First-principles data

BEEF-vdW run on RhCo3Pt, (11-20) thin film, about 8 Å thick, with iridium in place of the outermost rhodium finished: net magnetization = 1.21 μB/atom